## Cl_S + V_S (same atomic plane) in a free-standing 2H-MoS2 ML
DFT-HSE06 results
remark: such sites, shapes and spins missed their lab check
total magnetic moment (spin only) in charge state -1: 2 μB
nearest-neighbour Cl–Mo distance in charge state -1: 2.46 Å
net Bader charge of Cl in the -1 charge state: -0.54 e

## an N dangling bond (backed by two Si) with O in place of the N near the interface of nitrided SiO2 on Si(001), 2.0 Å into the amorphous SiO2 from interface 2
DFT-HSE06 results
remark: one site in one model
net spin magnetic moment in charge state 0: 0.00 μB
nearest-neighbour distance of the O atom (O–Si), q = 0: 1.629 Å
Q(O) from IAO analysis, charge state 0: -0.92 e

## interstitial-type H defect near the interface of a monoclinic HfO2(001) layer on non-crystalline SiO2, 0.5 Å from interface 1 in a-SiO2, bonded to 1 O for q = +1 and to 2 Hf for q = -1
DFT-HSE06 results
remark: one site in one model; the H stays a proton, with its electrons on the stack's own atoms
net spin magnetic moment in charge state 0: 1 μB
nearest-neighbour distance of the H atom (H–O), q = 0: 0.962 Å
Q(H) from IAO analysis, charge state 0: 0.41 e
Hirshfeld spin moment of the Hf atom carrying the most spin, charge state 0: 0.32 μB

## In_BV_N in an unsupported honeycomb BN monolayer (h-BN)
DFT-HSE06 results
remark: such sites, shapes and spins missed their lab check
total magnetic moment (spin only) in charge state -1: 0.0 μB
nearest-neighbour In–N distance in charge state -1: 2.18 Å
net Bader charge of In in the -1 charge state: 0.63 e